Simulation summary

(111) superlattice composed of the perovskites SrTiO3 and CaZrO3, 1 and 1 cation planes in turn, stress-free by PBEsol (remark: not checked against measurements) → energy relative to 0.5 perovskite SrTiO3 + 0.5 perovskite CaZrO3 120.0 meV per formula unit